First-principles data

Crystal & Space group & Functional & Result \\
\hline
Ba2CuMnAl2F14 & C2/c & r²SCAN+U & EFG tensor eigenvalue Vzz for Al -0.94 ×10²¹ V/m²; electric field gradient asymmetry η at the aluminum nucleus 0.65; modulus of the aluminum nuclear quadrupole coupling e²Qq/h 3.33 MHz; position of the highest-frequency peak in the aluminum NQR spectrum 0.933 MHz \\
V12CuGe3 & Pmmm & r2SCAN & EFG tensor eigenvalue Vzz for Cu 1.61 ×10²¹ V/m²; electric field gradient asymmetry η at the copper nucleus 0.74; modulus of the copper nuclear quadrupole coupling e²Qq/h 8.57 MHz; position of the highest-frequency peak in the copper NQR spectrum 4.66 MHz \\
orthorhombic CaRhZn & Imma & r2SCAN & EFG tensor eigenvalue Vzz for Zn -7.82 ×10²¹ V/m²; electric field gradient asymmetry η at the zinc nucleus 0.97; modulus of the zinc nuclear quadrupole coupling e²Qq/h 23.1 MHz; position of the highest-frequency peak in the zinc NQR spectrum 6.13 MHz \\
monoclinic CsReCl₂F₆ & P2₁/c & r2SCAN & EFG tensor eigenvalue Vzz for Cs -6.71 ×10²¹ V/m²; electric field gradient asymmetry η at the cesium nucleus 0.63; modulus of the cesium nuclear quadrupole coupling e²Qq/h 0.556 MHz; position of the highest-frequency peak in the cesium NQR spectrum 0.114 MHz; EFG tensor eigenvalue Vzz for Re -30.5 ×10²¹ V/m²; electric field gradient asymmetry η at the rhenium nucleus 0.29 \\
Pd3ScO6 & Cmmm & r2SCAN & EFG tensor eigenvalue Vzz for Sc 2.80 ×10²¹ V/m²; electric field gradient asymmetry η at the scandium nucleus 0.78; modulus of the scandium nuclear quadrupole coupling e²Qq/h 14.9 MHz; position of the highest-frequency peak in the scandium NQR spectrum 2.99 MHz \\
Ni12CuGa3 & P4/mmm & r2SCAN & EFG tensor eigenvalue Vzz for Cu -0.19 ×10²¹ V/m²; electric field gradient asymmetry η at the copper nucleus 0.00; modulus of the copper nuclear quadrupole coupling e²Qq/h 1.02 MHz; position of the highest-frequency peak in the copper NQR spectrum 0.511 MHz \\
C4H6O7Sr & P21 & r²SCAN+rVV10 & EFG tensor eigenvalue Vzz for Sr 3.61 ×10²¹ V/m²; electric field gradient asymmetry η at the strontium nucleus 0.86; modulus of the strontium nuclear quadrupole coupling e²Qq/h 26.6 MHz; position of the highest-frequency peak in the strontium NQR spectrum 4.16 MHz \\
monoclinic Ti₄Ta₂Sn₃C₃ & C2/c & r2SCAN & EFG tensor eigenvalue Vzz for Ta 8.67 ×10²¹ V/m²; electric field gradient asymmetry η at the tantalum nucleus 0.16; modulus of the tantalum nuclear quadrupole coupling e²Qq/h 664 MHz; position of the highest-frequency peak in the tantalum NQR spectrum 142 MHz \\